Computed values

formula  case  functional  remark  result
an O vacancy near the interface of amorphous Al2O3 on amorphous InGaZnO4  4.2 Å into the amorphous Al2O3 from interface 2, at a site bonded to 3 Al  HSE06  one site in one model; one charge is only metastable; not converged with the cell's size; this method missed its lab check  thermodynamic charge-state transition energy (+1/0) measured from the valence band top of amorphous InGaZnO$_4$ 3.92 eV; energy from the +1/0 transition level up to the amorphous InGaZnO$_4$ CBM -1.30 eV; thermodynamic charge-state transition energy (+1/0) measured from the valence band top of amorphous Al$_2$O$_3$ 3.64 eV; energy from the +1/0 transition level up to the amorphous Al$_2$O$_3$ CBM 1.79 eV
an O vacancy near the interface of amorphous SiO2 on amorphous InGaZnO4  1.2 Å into the amorphous InGaZnO4 from interface 2, at a site bonded to 3 In  r2SCAN  one site in one model; the glass itself may hold the carrier; includes a wider rearrangement of the stack; not converged with the cell's size; a lower structure may be missing; the same calculation in HSE06 missed its lab check  thermodynamic charge-state transition energy (+2/0) measured from the valence band top of amorphous InGaZnO$_4$ 1.31 eV